Crystal; Symmetry; Functional; Result
AcPt2In4; Pnma; DFT-r2SCAN; "mass density 11.14 g/cc; E_compound − E_competing phases 9 meV/atom; energy of cohesion 4.25 eV/atom; total DOS at the Fermi energy 0.36 per eV per atom"
Mg2TiIn4; I4/mmm; DFT-r2SCAN; "mass density 5.80 g/cc; E_compound − E_competing phases 22 meV/atom; energy of cohesion 2.70 eV/atom; total DOS at the Fermi energy 0.28 per eV per atom"
Ca1 O3; Aea2; DFT-r2SCAN; "mass density 3.03 g/cc; E_compound − E_competing phases 89 meV/atom; energy of cohesion 4.19 eV/atom"
Ge1 Mn1 Ta1; P-62m; DFT-r2SCAN; "mass density 11.40 g/cc; E_compound − E_competing phases -35 meV/atom; energy of cohesion 5.36 eV/atom; total DOS at the Fermi energy 0.40 per eV per atom"